Cu2ScAl (Fm-3m), (001) top surface, current along [110], single crystal with fully diffuse surfaces by r²SCAN + a Boltzmann size-effect model (remark: not checked against measurements; its bulk resistivity comes from a calculation that missed its lab check) -> film resistivity ρ at t = 5 nm, T = 295 K 20.9 μΩ-cm, film resistivity ρ at t = 10 nm, T = 295 K 17.2 μΩ-cm, film resistivity ρ at t = 20 nm, T = 295 K 15.2 μΩ-cm
In1 Lu1 Pd1 (P-62m, #189), (11-20) single crystal, in-plane transport perpendicular to [0001], fully diffuse surface scattering (p = 0) by r²SCAN + a Boltzmann size-effect model (remark: not checked against measurements; its bulk resistivity comes from a calculation that missed its lab check; the phonons aren't converged) -> film resistivity ρ at t = 5 nm, T = 295 K 85.3 μΩ-cm, film resistivity ρ at t = 10 nm, T = 295 K 70.6 μΩ-cm, film resistivity ρ at t = 20 nm, T = 295 K 63.0 μΩ-cm
beta-brass (CuZn) (Pm-3m, #221), (110) single crystal, transport along [001], fully diffuse surface scattering (p = 0) by r²SCAN + a Boltzmann size-effect model (remark: not checked against measurements; its bulk resistivity comes from a calculation that missed its lab check) -> film resistivity ρ at t = 5 nm, T = 295 K 7.85 μΩ-cm, film resistivity ρ at t = 10 nm, T = 295 K 6.21 μΩ-cm, film resistivity ρ at t = 20 nm, T = 295 K 5.17 μΩ-cm
Ag1 In1 Li2 (F-43m, #216), orientation-averaged, single crystal, diffuse surface scattering (p = 0) by RPBE + a Boltzmann size-effect model (remark: not checked against measurements; its bulk resistivity comes from a calculation that missed its lab check) -> film resistivity ρ at t = 5 nm, T = 295 K 19.3 μΩ-cm, film resistivity ρ at t = 10 nm, T = 295 K 14.6 μΩ-cm, film resistivity ρ at t = 20 nm, T = 295 K 12.1 μΩ-cm, film resistivity ρ at t = 50 nm, T = 295 K 10.6 μΩ-cm
B20 PtAl (P213), (001) top surface, current along [100], single crystal with fully diffuse surfaces by r²SCAN + a Boltzmann size-effect model (remark: not checked against measurements; its bulk resistivity comes from a calculation that missed its lab check; leaves out conduction by topological surface states) -> film resistivity ρ at t = 5 nm, T = 295 K 65.5 μΩ-cm, film resistivity ρ at t = 10 nm, T = 295 K 45.4 μΩ-cm, film resistivity ρ at t = 20 nm, T = 295 K 34.1 μΩ-cm
CrB-type YSi, (101) single crystal, transport along [10-1], fully diffuse surface scattering (p = 0) by r²SCAN + a Boltzmann size-effect model (remark: not checked against measurements; its bulk resistivity comes from a calculation that missed its lab check) -> film resistivity ρ at t = 5 nm, T = 295 K 90.3 μΩ-cm, film resistivity ρ at t = 10 nm, T = 295 K 68.8 μΩ-cm, film resistivity ρ at t = 20 nm, T = 295 K 57.2 μΩ-cm
rutile-type IrO2, (111) single crystal, transport along [10-1], fully diffuse surface scattering (p = 0) by r²SCAN + a Boltzmann size-effect model (remark: not checked against measurements; its bulk resistivity comes from a calculation that missed its lab check) -> film resistivity ρ at t = 5 nm, T = 295 K 21.1 μΩ-cm, film resistivity ρ at t = 10 nm, T = 295 K 15.2 μΩ-cm, film resistivity ρ at t = 20 nm, T = 295 K 12.0 μΩ-cm
L12 ScIr3, (110) single crystal, transport along [001], fully diffuse surface scattering (p = 0) by r²SCAN + a Boltzmann size-effect model (remark: not checked against measurements; its bulk resistivity comes from a calculation that missed its lab check) -> film resistivity ρ at t = 5 nm, T = 295 K 28.6 μΩ-cm, film resistivity ρ at t = 10 nm, T = 295 K 24.9 μΩ-cm, film resistivity ρ at t = 20 nm, T = 295 K 23.0 μΩ-cm
Heusler Ni2TaAl, (110) single crystal, transport along [1-10], fully diffuse surface scattering (p = 0) by RPBE + a Boltzmann size-effect model (remark: not checked against measurements; its bulk resistivity comes from a calculation that missed its lab check; the lattice has imaginary phonons at 295 K in one or more functionals) -> film resistivity ρ at t = 5 nm, T = 295 K 78.3 μΩ-cm, film resistivity ρ at t = 10 nm, T = 295 K 69.6 μΩ-cm, film resistivity ρ at t = 20 nm, T = 295 K 65.6 μΩ-cm
SrCu2Si2 (I4/mmm), averaged over orientations, single crystal with fully diffuse surfaces by r²SCAN with spin–orbit coupling + a Boltzmann size-effect model (remark: not checked against measurements; its bulk resistivity comes from a calculation that missed its lab check) -> film resistivity ρ at t = 5 nm, T = 295 K 22.0 μΩ-cm, film resistivity ρ at t = 10 nm, T = 295 K 16.3 μΩ-cm, film resistivity ρ at t = 20 nm, T = 295 K 13.2 μΩ-cm, film resistivity ρ at t = 50 nm, T = 295 K 11.4 μΩ-cm
Rh1 Si1 (Pnma, #62), orientation-averaged, single crystal, diffuse surface scattering (p = 0) by r²SCAN with spin–orbit coupling + a Boltzmann size-effect model (remark: not checked against measurements; its bulk resistivity comes from a calculation that missed its lab check) -> film resistivity ρ at t = 5 nm, T = 295 K 183 μΩ-cm, film resistivity ρ at t = 10 nm, T = 295 K 149 μΩ-cm, film resistivity ρ at t = 20 nm, T = 295 K 132 μΩ-cm, film resistivity ρ at t = 50 nm, T = 295 K 122 μΩ-cm
rock-salt SnP (Fm-3m, #225), (001) single crystal, transport along [110], fully diffuse surface scattering (p = 0) by r²SCAN + a Boltzmann size-effect model (remark: not checked against measurements; its bulk resistivity comes from a calculation that missed its lab check) -> film resistivity ρ at t = 5 nm, T = 295 K 13.7 μΩ-cm, film resistivity ρ at t = 10 nm, T = 295 K 11.5 μΩ-cm, film resistivity ρ at t = 20 nm, T = 295 K 10.3 μΩ-cm
C14 ScOs2, (0001) single crystal, in-plane transport perpendicular to [11-20], fully diffuse surface scattering (p = 0) by r²SCAN + a Boltzmann size-effect model (remark: not checked against measurements; its bulk resistivity comes from a calculation that missed its lab check; the mean free path is too short for Boltzmann transport to be reliable) -> film resistivity ρ at t = 5 nm, T = 295 K 119 μΩ-cm, film resistivity ρ at t = 10 nm, T = 295 K 112 μΩ-cm, film resistivity ρ at t = 20 nm, T = 295 K 108 μΩ-cm
γ-TiCu, orientation-averaged, single crystal, diffuse surface scattering (p = 0) by PBEsol + a Boltzmann size-effect model (remark: not checked against measurements; its bulk resistivity comes from a calculation that missed its lab check) -> film resistivity ρ at t = 5 nm, T = 295 K 27.0 μΩ-cm, film resistivity ρ at t = 10 nm, T = 295 K 21.7 μΩ-cm, film resistivity ρ at t = 20 nm, T = 295 K 19.0 μΩ-cm, film resistivity ρ at t = 50 nm, T = 295 K 17.5 μΩ-cm
Ni2ZnGe (Fm-3m), averaged over orientations, single crystal with fully diffuse surfaces by r²SCAN + a Boltzmann size-effect model (remark: not checked against measurements; its bulk resistivity comes from a calculation that missed its lab check) -> film resistivity ρ at t = 5 nm, T = 295 K 22.2 μΩ-cm, film resistivity ρ at t = 10 nm, T = 295 K 18.2 μΩ-cm, film resistivity ρ at t = 20 nm, T = 295 K 16.2 μΩ-cm, film resistivity ρ at t = 50 nm, T = 295 K 14.9 μΩ-cm
Al3 Ni5 (Cmmm, #65), upper face (100), I parallel to the (100) plane and ⊥ [001], single grain, diffuse surfaces (p = 0), lattice parameters with a less than b by r²SCAN + a Boltzmann size-effect model (remark: not checked against measurements; its bulk resistivity comes from a calculation that missed its lab check) -> film resistivity ρ at t = 5 nm, T = 295 K 41.8 μΩ-cm, film resistivity ρ at t = 10 nm, T = 295 K 30.8 μΩ-cm, film resistivity ρ at t = 20 nm, T = 295 K 24.6 μΩ-cm
Ni2 Si2 Y1 (I4/mmm, #139), orientation-averaged, single crystal, diffuse surface scattering (p = 0) by r²SCAN + a Boltzmann size-effect model (remark: not checked against measurements; its bulk resistivity comes from a calculation that missed its lab check) -> film resistivity ρ at t = 5 nm, T = 295 K 29.1 μΩ-cm, film resistivity ρ at t = 10 nm, T = 295 K 23.5 μΩ-cm, film resistivity ρ at t = 20 nm, T = 295 K 20.6 μΩ-cm, film resistivity ρ at t = 50 nm, T = 295 K 18.8 μΩ-cm
D019 Al3Y (P63/mmc), (0001) top surface, current along [11-20], single crystal with fully diffuse surfaces by r²SCAN + a Boltzmann size-effect model (remark: not checked against measurements; its bulk resistivity comes from a calculation that missed its lab check) -> film resistivity ρ at t = 5 nm, T = 295 K 53.0 μΩ-cm, film resistivity ρ at t = 10 nm, T = 295 K 37.9 μΩ-cm, film resistivity ρ at t = 20 nm, T = 295 K 29.9 μΩ-cm
Pd2Si (P-62m), (10-10) top surface, current along [0001], single crystal with fully diffuse surfaces by r²SCAN + a Boltzmann size-effect model (remark: not checked against measurements; its bulk resistivity comes from a calculation that missed its lab check; the phonons aren't converged) -> film resistivity ρ at t = 5 nm, T = 295 K 30.7 μΩ-cm, film resistivity ρ at t = 10 nm, T = 295 K 24.6 μΩ-cm, film resistivity ρ at t = 20 nm, T = 295 K 21.3 μΩ-cm
CrB-type ZrSi, orientation-averaged, single crystal, diffuse surface scattering (p = 0) by r²SCAN + a Boltzmann size-effect model (remark: not checked against measurements; its bulk resistivity comes from a calculation that missed its lab check) -> film resistivity ρ at t = 5 nm, T = 295 K 35.2 μΩ-cm, film resistivity ρ at t = 10 nm, T = 295 K 24.8 μΩ-cm, film resistivity ρ at t = 20 nm, T = 295 K 19.0 μΩ-cm, film resistivity ρ at t = 50 nm, T = 295 K 15.3 μΩ-cm
hexagonal MgB2, orientation-averaged, single crystal, diffuse surface scattering (p = 0) by PBEsol + a Boltzmann size-effect model (remark: not checked against measurements; its bulk resistivity comes from a calculation that missed its lab check; the phonons aren't converged) -> film resistivity ρ at t = 5 nm, T = 295 K 14.2 μΩ-cm, film resistivity ρ at t = 10 nm, T = 295 K 10.2 μΩ-cm, film resistivity ρ at t = 20 nm, T = 295 K 7.97 μΩ-cm, film resistivity ρ at t = 50 nm, T = 295 K 6.51 μΩ-cm
Mo1 Pt1 (Pmma, #51), (011) single crystal, transport along [100], fully diffuse surface scattering (p = 0) by r²SCAN + a Boltzmann size-effect model (remark: not checked against measurements; its bulk resistivity comes from a calculation that missed its lab check) -> film resistivity ρ at t = 5 nm, T = 295 K 22.0 μΩ-cm, film resistivity ρ at t = 10 nm, T = 295 K 19.0 μΩ-cm, film resistivity ρ at t = 20 nm, T = 295 K 17.5 μΩ-cm
Ag3 Pt1 (Pm-3m, #221), orientation-averaged, single crystal, diffuse surface scattering (p = 0) by PBEsol + a Boltzmann size-effect model (remark: not checked against measurements; its bulk resistivity comes from a calculation that missed its lab check) -> film resistivity ρ at t = 5 nm, T = 295 K 11.1 μΩ-cm, film resistivity ρ at t = 10 nm, T = 295 K 7.28 μΩ-cm, film resistivity ρ at t = 20 nm, T = 295 K 5.13 μΩ-cm, film resistivity ρ at t = 50 nm, T = 295 K 3.68 μΩ-cm
Ag2 Ge2 Sr1 (I4/mmm, #139), (001) single crystal, in-plane transport perpendicular to [100], fully diffuse surface scattering (p = 0) by r²SCAN + a Boltzmann size-effect model (remark: not checked against measurements; its bulk resistivity comes from a calculation that missed its lab check) -> film resistivity ρ at t = 5 nm, T = 295 K 33.5 μΩ-cm, film resistivity ρ at t = 10 nm, T = 295 K 25.3 μΩ-cm, film resistivity ρ at t = 20 nm, T = 295 K 20.5 μΩ-cm
C15 Al2Lu, (001) single crystal, transport along [110], fully diffuse surface scattering (p = 0) by r²SCAN + a Boltzmann size-effect model (remark: not checked against measurements; its bulk resistivity comes from a calculation that missed its lab check) -> film resistivity ρ at t = 5 nm, T = 295 K 33.0 μΩ-cm, film resistivity ρ at t = 10 nm, T = 295 K 27.0 μΩ-cm, film resistivity ρ at t = 20 nm, T = 295 K 23.7 μΩ-cm
TiSi2-type TiGe2, orientation-averaged, single crystal, fully diffuse surfaces, a < b < c by PBEsol + a Boltzmann size-effect model (remark: not checked against measurements; its bulk resistivity comes from a calculation that missed its lab check) -> film resistivity ρ at t = 5 nm, T = 295 K 26.8 μΩ-cm, film resistivity ρ at t = 10 nm, T = 295 K 20.1 μΩ-cm, film resistivity ρ at t = 20 nm, T = 295 K 16.5 μΩ-cm, film resistivity ρ at t = 50 nm, T = 295 K 14.4 μΩ-cm
Au2 Ga1 Mg1 (P63/mmc, #194), (10-10) single crystal, transport along [-12-10], fully diffuse surface scattering (p = 0) by r²SCAN + a Boltzmann size-effect model (remark: not checked against measurements; its bulk resistivity comes from a calculation that missed its lab check) -> film resistivity ρ at t = 5 nm, T = 295 K 21.0 μΩ-cm, film resistivity ρ at t = 10 nm, T = 295 K 13.9 μΩ-cm, film resistivity ρ at t = 20 nm, T = 295 K 10.1 μΩ-cm
Pd2Be (I4/mmm), (100) top surface, current along [010], single crystal with fully diffuse surfaces by r²SCAN + a Boltzmann size-effect model (remark: not checked against measurements; its bulk resistivity comes from a calculation that missed its lab check) -> film resistivity ρ at t = 5 nm, T = 295 K 9.50 μΩ-cm, film resistivity ρ at t = 10 nm, T = 295 K 6.42 μΩ-cm, film resistivity ρ at t = 20 nm, T = 295 K 4.70 μΩ-cm
L10 PdCd, (001) single crystal, transport along [100], fully diffuse surface scattering (p = 0) by r²SCAN + a Boltzmann size-effect model (remark: not checked against measurements; its bulk resistivity comes from a calculation that missed its lab check) -> film resistivity ρ at t = 5 nm, T = 295 K 28.0 μΩ-cm, film resistivity ρ at t = 10 nm, T = 295 K 16.8 μΩ-cm, film resistivity ρ at t = 20 nm, T = 295 K 10.6 μΩ-cm
Al2 Ni1 Sc1 (Cmcm, #63), orientation-averaged, single crystal, diffuse surface scattering (p = 0) by RPBE + a Boltzmann size-effect model (remark: not checked against measurements; its bulk resistivity comes from a calculation that missed its lab check) -> film resistivity ρ at t = 5 nm, T = 295 K 40.9 μΩ-cm, film resistivity ρ at t = 10 nm, T = 295 K 31.5 μΩ-cm, film resistivity ρ at t = 20 nm, T = 295 K 26.5 μΩ-cm, film resistivity ρ at t = 50 nm, T = 295 K 23.7 μΩ-cm
D022 Al3Nb, TiAl3 prototype, tI8, grain-boundary-free, fully diffuse surfaces, orientationally averaged by r²SCAN with spin–orbit coupling + a Boltzmann size-effect model (remark: not checked against measurements; its bulk resistivity comes from a calculation that missed its lab check) -> film resistivity ρ at t = 5 nm, T = 295 K 106 μΩ-cm, film resistivity ρ at t = 10 nm, T = 295 K 70.3 μΩ-cm, film resistivity ρ at t = 20 nm, T = 295 K 49.8 μΩ-cm, film resistivity ρ at t = 50 nm, T = 295 K 35.6 μΩ-cm
Cr3Si-type Mo3Al, (110) single crystal, transport along [001], fully diffuse surface scattering (p = 0) by r²SCAN + a Boltzmann size-effect model (remark: not checked against measurements; its bulk resistivity comes from a calculation that missed its lab check) -> film resistivity ρ at t = 5 nm, T = 295 K 37.2 μΩ-cm, film resistivity ρ at t = 10 nm, T = 295 K 29.4 μΩ-cm, film resistivity ρ at t = 20 nm, T = 295 K 25.2 μΩ-cm